First-principles data

interstitial O near the interface of amorphous La2O3 on amorphous SiO2, 2.0 Å into the amorphous SiO2 from interface 1, bonded to 1 La + 1 O + 1 Si at charge 0, bonded to 2 Si at charge -2 | r2SCAN (remark: one site in one model; shallow levels aren't counted; includes a wider rearrangement of the stack) | stable charge state at the a-La2O3 VBM 0.00 e | q at E_F = E_CBM of amorphous La2O3 -2 e